Within rSCAN, AlN (aluminium nitride) in #194 (P63/mmc symmetry prior to optimization) is found to have an energy relative to the wurtzite structure of 791.4 meV/atom.
Within DFT-PBE, B1 indium mononitride (remark: doubtful: it includes the strain energy of another functional's geometry) is found to have an energy relative to the wurtzite structure of 216.3 meV/atom.
beta-gallium mononitride was studied in GFN1-xTB (tight binding), where its energy relative to the wurtzite structure equals -10.82 meV/atom.
CdS (cadmium monosulfide) in #194 was studied in SevenNet-l3i5+D3(BJ) (machine-learned potential), where its energy relative to the wurtzite structure equals 79.25 meV/atom.
ZnO (zinc monoxide) in #194 was studied in DFT (LDA) (remark: doubtful: it includes the strain energy of another functional's geometry), where its energy relative to the wurtzite structure equals 298.1 meV/atom.